First-principles data

* bare m-HfO2(-111) surface, one impact of a neutral 35 eV Ar atom, incident along the normal, aimed at a point 0.1 Å from the highest Hf atom, on a line that passes 1.69 Å from O at the top and 0.10 Å from Hf 0.9 Å below the top, slab at 0 K, depths below the host's highest atom, negative above it: r2SCAN molecular dynamics (remark: one trajectory, not a mean) projectile depth at 1 fs -3.52 Å, projectile depth at 6 fs -2.87 Å, projectile depth at 11 fs -2.22 Å, projectile depth at 16 fs -1.57 Å, projectile depth at 21.2 fs -0.93 Å, projectile depth at 26.2 fs -0.52 Å
* dimerized Si(100) (2×1) with a single Br chemisorbed on every dimer atom, one impact of a neutral 25 eV Ar atom, incident along the normal, on a line that passes 0.53 Å from Si 2.5 Å below the top and 1.39 Å from Si 3.8 Å below the top, slab at 0 K, depths below the host's highest atom, negative above it: r2SCAN molecular dynamics (remark: one trajectory, not a mean) projectile depth at 464.7 fs -3.70 Å
* bare Pt(111) surface, one impact of a neutral 6.8 eV Xe atom, incident angle 30° (0° = normal), undeflected path 2.00 Å from one Pt and 1.15 Å from a second, both in the top layer, sample at 0 K, depths referenced to the topmost host atom, negative outward: r2SCAN molecular dynamics (remark: one trajectory, not a mean) projectile depth at 1.3 fs -4.41 Å, projectile depth at 24 fs -3.78 Å, projectile depth at 44.4 fs -3.21 Å, projectile depth at 64.9 fs -2.65 Å, projectile depth at 86.4 fs -2.10 Å, projectile depth at 118.7 fs -1.63 Å